Computed values

Formula & System & Functional & Remark & Result \\
\hline
GaSb-I & $\mathrm{H_{Sb}}$ defect, -2 charge state, H relaxes to an interstitial-like position next to the vacated site, phonon scattering by free carriers not included & PBEsol (partly with r2SCAN force constants) + T-matrix and Boltzmann transport & the same calculation in r2SCAN missed its lab check on dopants that give free carriers; the defect's scattering is probably a little low; from a small supercell, whose images affect the defect strongly; the host's gap nearly or wholly closes in this functional; rough, as an atom is too loosely held to be harmonic & critical defect density n$_c$ for a 10% loss of lattice thermal conductivity (LTC) at 300 K 9.2e+17 cm⁻³; critical defect density n$_c$ for a 50% loss of lattice thermal conductivity (LTC) at 300 K 1.5e+19 cm⁻³ \\
threefold-coordinated Si atom with one dangling bond and three O neighbours, near the interface between SiO$_2$ and Si$_{0.75}$Ge$_{0.25}$(001) strained to the Si lattice & 3.6 Å deep in a-SiO$_2$, measured from interface 2 & r²SCAN & one site in one model; one charge is only metastable; the same calculation in HSE06 missed its lab check & (+1/0) charge transition level above the VBM of Si$_{0.75}$Ge$_{0.25}$ -0.50 eV \\
amorphous InGaZnO4 of low density (5.24 g/cm³) & In atom (bonded to 5 O; 3.81 Å from the defect) at interstitial H (charge -1; as H on metal; nearest metals Ga at 1.6 Å, In at 2.0 Å, Ga at 2.9 Å, Ga at 3.1 Å and Ga at 3.1 Å) & r²SCAN & not checked against measurements; a learned potential made the glass; usually not the lowest form at this charge; without the cell's charged background, about 0.2 eV higher per unit of positive charge; with the core hole its sign may differ & initial-state In 1s binding energy relative to the average for indium in the defect-free film -0.07 eV; change in the atom's initial-state In 1s binding energy on introducing the defect -0.12 eV \\
wurtzite ZnO (11$\bar{2}$0) slab model (space group P63mc, 10 cation layers, no substrate) & biaxial strain ε = -2%, bare surfaces & r2SCAN+rVV10 & not checked against measurements; the k-mesh can miss a band edge & ionisation energy (mean of both faces) 6.20 eV; electron affinity E$_{vac}$ − E$_C$ (avg. of both sides) 4.75 eV; calculated VBM–CBM gap (counting any surface states) 1.44 eV \\
a free-standing (001) film of 6 cation layers cut from anatase (I41/amd) TiO2 & 2×2 cell, with 3 × (O replaced by 2 F) on each face per 57 Å² cell & r2SCAN+rVV10 & not checked against measurements & effective coordination number in cation layer 1 from the surface, averaged over both faces 5.2; effective coordination number in cation layer 2 from the surface, averaged over both faces 5.9; effective coordination number in cation layer 3 from the surface, averaged over both faces 6.0 \\
the aqueous cleavage of the Si-C bond of Si(OSiH3)3-CH3 (a cluster model of a low-k organosilicate) by water & 3 further explicit waters, in pure water, associative path & r2SCAN-D4/SMD//B3LYP-D4 & this method missed its lab check & maximum Gibbs energy rise from the reactants or any minimum to a later transition state at 25 °C 185.2 kJ/mol; base-10 logarithm of the per-bond Eyring rate (s⁻¹) in neat water at 25 °C -19.7 \\
amorphous In-Ga-O with In:Ga = 3:1 & In atom (bonded to 7 O; to 6 O without the defect; 3.54 Å from the defect) at interstitial H (charge -1; as a hydroxyl; nearest metals In at 2.6 Å, In at 2.6 Å, In at 2.6 Å, In at 2.8 Å and In at 3.1 Å) & r²SCAN & not checked against measurements; a learned potential made the glass; it may ionize in a larger cell; metals trap two of the electrons, and in HSE06 such forms are almost never as stable as charge +1; includes a lasting rearrangement of the glass; without the cell's charged background, about 0.2 eV higher per unit of positive charge; with the core hole its sign may differ & initial-state In 1s binding energy relative to the average for indium in the defect-free film 0.08 eV; change in the atom's initial-state In 1s binding energy on introducing the defect -0.22 eV \\
Si(100)-(2×1):Cl with one Cl per dimer atom & etch step (*Si)2(*SiCl)SiCl + HCl(g) → (*Si)2SiCl2 + *SiHCl (HCl breaking the Si-Si dimer bond; biaxially strained by -2%), 1.14 nm² surface cell & HSE06-D3(BJ)//r2SCAN+rVV10 with a ωB97M-V cluster correction & not checked against measurements & energy of adsorption before reaction (negative = favourable) -0.16 eV; reaction energy from separated reactants to product 0.09 eV \\